DFT results

Compound	Case	Theory	Remark	Desorption energy of the etch product [eV]
6-fold site of α-AlF3(01-12)	reaction Al(NMe2)3* → Al vacancy + Al(NMe2)3(g) at a top Al atom (originally bonded to 6 F), 1.92 nm² surface cell	HSE06-D3(BJ)//r²SCAN+rVV10	not checked against measurements	4.82